DFT results

When C20H34N2NiO10 in #2 is calculated with r2SCAN+rVV10, the other spins edge below the valence band top is 0.54 eV and the other spins edge above the conduction band bottom is 0.00 eV. We ran r2SCAN+U+rVV10 on MnSb2H4F16 in #2 and found that its other spins edge below the valence band top is 2.35 eV and its other spins edge above the conduction band bottom is 0.07 eV. When C12H8Cu3N14O6 in #2 is calculated with r2SCAN+rVV10, the other spins edge below the valence band top is 0.32 eV and the other spins edge above the conduction band bottom is 1.33 eV. We ran r2SCAN+U+rVV10 on K3NiCl6 in P4/mnc and found that its other spins edge below the valence band top is 0.17 eV and its other spins edge above the conduction band bottom is 1.79 eV. When C10H10N12NiO2 in P21/c is calculated with r2SCAN+rVV10, the other spins edge below the valence band top is 0.41 eV and the other spins edge above the conduction band bottom is 0.03 eV. We ran r2SCAN+U on KMnSn3O8 in Cm and found that its other spins edge below the valence band top is 2.20 eV and its other spins edge above the conduction band bottom is 0.37 eV. We ran r2SCAN+U on Cs2Cu3CrF12 in #166 and found that its other spins edge below the valence band top is 0.12 eV and its other spins edge above the conduction band bottom is 1.65 eV. We ran r2SCAN+U on Cs2NaTiF6 in C2/m and found that its other spins edge below the valence band top is 4.59 eV and its other spins edge above the conduction band bottom is 0.65 eV.